DFT results

AsLa3PSe (C2/c); HSE06; bulk modulus B: 74 GPa